Calculated properties

r²SCAN on HSE06 geometries predicts that In on Hf's site next to Zr on Hf's site in monoclinic HfO2 [P21/c] (charge 0, spin 1/2, about C1 symmetry, nucleus: Hf with 7 O at 2.05 to 2.24 Å, 2.11 Å from the atom with the most spin) has a net spin on the atom (in its Voronoi cell) of -0.008 electrons. DFT-HSE06 predicts that Cl incorporated on the C sublattice adjacent to vanadium incorporated on the Si sublattice in 4H-SiC (4H polytype, charge -1, spin 3/2, on the hexagonal site of C and the hexagonal site of Si, about Cs symmetry, nucleus: V with 3 C at 1.99 to 2.00 Å and 1 Cl at 2.34 Å, part of the defect and with the most spin) has a net spin on the atom (in its Voronoi cell) of 2.364 electrons, a net s spin on the atom (in its PAW sphere) of 0.040 electrons, a net p spin on the atom (in its PAW sphere) of 0.023 electrons and a net d spin on the atom (in its PAW sphere) of 2.170 electrons.